First-principles data

DFT-LDA predicts that LaAgCuAl$_3$ (P$\bar{6}$m2, #187) has a DOS within ~0.2 eV of E$_F$ of 0.317 states/eV per atom. HSE gives Ta$_2$Ti$_2$Ir$_3$Rh (Fmmm, #69) (on the lattice of Ta2Mn2Ir3Rh) a DOS within ~0.2 eV of E$_F$ of 0.639 states/eV per atom. BEEF-vdW predicts that TiPd$_5$Si$_4$ (P4/mmm, #123) has a DOS within ~0.2 eV of E$_F$ of 0.583 states/eV per atom, a spin polarisation near the Fermi level of 5.58 % and a maximum spin magnetic moment on a single atom of 0.645 μ_B. r²SCAN predicts that ordered Mo$_{0.5}$W$_{1.5}$Ta (Amm2, #38) has a DOS within ~0.2 eV of E$_F$ of 0.426 states/eV per atom, a polarization-averaged intraband plasma energy of 7.063 eV and an orientationally averaged ρλ figure of merit of 8.994 10⁻¹⁶ Ω m². r2SCAN+rVV10 predicts that LaPtNiSn (R3m, #160) has a DOS within ~0.2 eV of E$_F$ of 0.559 states/eV per atom and an avg. Fermi velocity v$_F$ of 4.992 10⁵ m/s. HSE predicts that ScZn$_3$ (P6$_3$/mmc, #194) has a DOS within ~0.2 eV of E$_F$ of 0.354 states/eV per atom. optB88-vdW gives TiHfNiAu (P4mm, #99) a DOS within ~0.2 eV of E$_F$ of 0.657 states/eV per atom and an avg. Fermi velocity v$_F$ of 3.315 10⁵ m/s. PBEsol+SOC predicts that Hf$_2$Cd (I4/mmm, #139) (on the lattice of Hf2Sb) has a DOS within ~0.2 eV of E$_F$ of 1.079 states/eV per atom and an avg. Fermi velocity v$_F$ of 3.431 10⁵ m/s. GGA-PBEsol gives Ca$_3$Zn$_2$Ga (P4/mmm, #123) (-1% biaxial strain in the (100) plane) a DOS within ~0.2 eV of E$_F$ of 0.521 states/eV per atom, an energy relative to the unstrained structure of 1.056 meV per atom and an average in-plane stress (tensile positive) of -0.669 GPa. DFT-LDA gives TiMo2NbC2 (Pm) a DOS within ~0.2 eV of E$_F$ of 0.434 states/eV per atom. r²SCAN predicts that SrY3Zn2 (P4/mmm) has a DOS within ~0.2 eV of E$_F$ of 1.290 states/eV per atom, a polarization-averaged intraband plasma energy of 2.988 eV, an intraband plasma frequency ω$_p$ (E ∥ ab) of 3.280 eV, a bare c-axis plasma frequency ω$_p$,c of 2.294 eV, an orientationally averaged ρλ figure of merit of 15.17 10⁻¹⁶ Ω m² and an ab-plane ρ × λ of 13.04 10⁻¹⁶ Ω m². WC gives ZnPd$_2$Cu (Fm$\bar{3}$m, #225) (+0.8% biaxial strain in the (110) plane) a DOS within ~0.2 eV of E$_F$ of 0.178 states/eV per atom and an avg. Fermi velocity v$_F$ of 9.363 10⁵ m/s.